4H-SiC in P63mc, B(Si)-O(C), 4H polytype, charge 0, spin 1/2, on the hexagonal site of C and the quasi-cubic site of Si, about Cs symmetry, nucleus: C with 4 Si at 1.88 to 1.90 Å, 4.4 Å from the atom with the most spin, mean of 2 alike | hybrid DFT (HSE06) | ¹³C hyperfine tensor eigenvalue with the smallest absolute value: 24.1 MHz | ¹³C hyperfine tensor eigenvalue with the second-largest absolute value: 24.1 MHz | ¹³C hyperfine tensor eigenvalue with the largest absolute value: 26.7 MHz | part of the ¹³C hyperfine constant a_iso due to core-electron spin polarization: -0.25 MHz